Computed values

When a stepped W(110) surface with a single Ta adatom at a close-packed step is calculated with transition-state theory on PBEsol with r2SCAN+rVV10's prefactor (remark: the same calculation in r2SCAN+rVV10 missed its lab check on barriers), the downhill hop rate across the step edge, per path, 25 °C is 1.3e-23 s⁻¹, the downhill hop rate across the step edge, per path, 100 °C is 1.6e-16 s⁻¹, the downhill hop rate across the step edge, per path, 250 °C is 2e-08 s⁻¹ and the downhill hop rate across the step edge, per path, 400 °C is 0.00062 s⁻¹. We ran one-shot HSE06 on r2SCAN+rVV10 orbitals and geometries on an isolated slab with 6 metal-atom layers built from bulk ferroelectric Pca21 HfO$_2$ in the (100) orientation (P ∥ c, 1 H$_2$O(ads) per face, 25 Å² cell) (remark: the same calculation in r2SCAN+rVV10 missed its lab check) and found that its surface energy γ (mean of both faces, relative to the crystal and free H2O at 0 K) is 0.42 J/m² and its ΔE$_{ads}$ per H$_2$O vs. the bare slab (exothermic if negative) is -1.748 eV. We ran LC-ωPBE-D3(BJ)/SMD//B3LYP-D4 on the aqueous cleavage of the Ge-S bond of Ge(OH)3-SGeH3 (a cluster model of sulfur-passivated germanium) by HF with H3O⁺ (3 further explicit waters, etchant at 1 mol/L, its parts already together, associative path) (remark: this method missed its lab check; the change with temperature is unreliable) and found that its lg(k/s⁻¹) per bond from Eyring theory at 80 °C and c(preassociated etchant) = 1 mol/L is 0.6. When anatase-structured TiO$_2$ (film orientation: (112), biaxial strain: 0%, space group: I41/amd, axes: ideal anatase cell with a ≤ b) is calculated with PBEsol (remark: the same calculation in r2SCAN+rVV10 missed its lab check; r2SCAN+rVV10 missed a lab check of how strain shifts anatase's soft mode), the soft-mode frequency (E ∥ a) is 225 cm-1, the frequency of the soft mode polarized along b is 225 cm-1, the polar soft-mode frequency ω$_{SM}$ along c is 326 cm-1, the fractional soft-mode contribution to ε$_{ion}$ along a is 0.41, the ratio of the soft-mode dielectric strength to the ionic permittivity along b is 0.41 and the fraction of the c-axis ionic permittivity due to the soft mode is 1.